Q: What does DFT-PBEsol give for Mn5In (space group Cmmm) (+2% uniaxial strain along [010])?
A: The longest distance from Mn to its first shell of neighbours is 2.720 Å and the mean transverse strain is -0.663 %.

Q: What does DFT (r2SCAN) give for PtAu5 (space group P-62m) (-1% uniaxial strain along [1-100])?
A: The mean transverse strain is 0.371 %.

Task: estimate the hybrid DFT (HSE06) result for Ba4CuAuSb2 (space group P4/mmm).
Answer: calculated smallest direct gap 1.017 eV and hole mass (harmonic mean over directions) 0.160 m_e

Task: estimate the rev-vdW-DF2 result for WMo3S6Se2 (space group Imm2) (+5.4% shear strain between [001] and [100]).
Answer: hole mass (harmonic mean over directions) 0.811 m_e, energy relative to the unstrained cell 13.81 meV/atom and shear stress 4.396 GPa